First-principles data

[r²SCAN+SOC] rhombohedral Bi (R-3m), Be substituting for Bi, 1 in 32 (remark: doubtful: it includes the strain energy of another functional's geometry): substitution energy E_sub = 1.8 eV